Within HSE06, a (100)-oriented Mn3Pd7 surface [C2/m] (20.3 Å film) (remark: not the ground state) is found to have a theoretical band gap of 0.00 eV.
AgInSbS4 [Imma] was studied in LDA, where its density of states within about 0.4 eV of the Fermi level equals 0.322 states/eV per atom.
A bromine substitutional on tellurium (BrTe) (7-fold site) in Sc7Si2Te2 [Imm2] (1 in 6) was studied in rev-vdW-DF2, where its density of states within about 0.4 eV of the Fermi level equals 1.029 states/eV per atom.
Within SevenNet-l3i5 (machine-learned potential), a (100)-oriented DyCo2Si2 surface [I4/mmm] (3.8 Å film) is found to have a surface energy of 1.88 J/m2.
Within HSE03, a (010)-oriented Co2Ag3Al3 surface [Cm] (5.7 Å film) (remark: doubtful: it includes the strain energy of another functional's geometry) is found to have a surface energy of 1.23 J/m2.
An aluminum substitutional on manganese (AlMn) (4-fold site) in CuMn5S8 [I-4m2] (1 in 10) was studied in PBEsol, where its substitution energy equals -0.81 eV.
Within PET-OMat-S (machine-learned potential), Pt2ZnGa2 [P4/mbm] is found to have a shear modulus (Hill average) of 34.68 GPa, a Young's modulus (Hill average) of 95.72 GPa, an elastic constant C11 of 179.6 GPa, an elastic constant C12 of 122.9 GPa, an elastic constant C13 of 117.2 GPa and an elastic constant C33 of 140.7 GPa.
A neutral nickel vacancy (VNi) in HfNi4Si2 [P42/mnm] (28-atom cell, from the pure elements) was studied in HSE06 (remark: doubtful: it includes the strain energy of another functional's geometry), where its defect formation energy equals 1.75 eV.
BaCu2InS4 [I-42m] was studied in EV93 (remark: doubtful: the average over energy may be far from the value at the Fermi level itself, and can even change the other way), where its density of states within about 0.4 eV of the Fermi level equals 0.351 states/eV per atom.
a (11-20)-oriented ZrTi2VN4 surface [R-3m] (4.5 Å film) was studied in HSE06, where its theoretical band gap equals 0.00 eV.
a (100)-oriented Ba2HfSe4 surface [I4/mmm] (5.1 Å film) was studied in HISS, where its theoretical smallest direct gap equals 2.896 eV.
a (100)-oriented MgHgTe2 surface [Pmn21] (11.5 Å film) was studied in HSE06, where its ionization energy equals 5.78 eV.